Calculated properties

Ba1 Rh2 [P6₃/mmc]
functional: DFT (r2SCAN)
magnetic moment: 0.00 μB/atom

Ac1 Ca2 Cu2 Si2 [C2/m]
functional: DFT (r2SCAN)
magnetic moment: 0.00 μB/atom

Mo1 Nb2 O12 Se2 [C2]
functional: HSE06+D3
magnetic moment: 0.00 μB/atom

ZnIr2Se4 [C2/m]
functional: DFT (r2SCAN)
magnetic moment: 0.00 μB/atom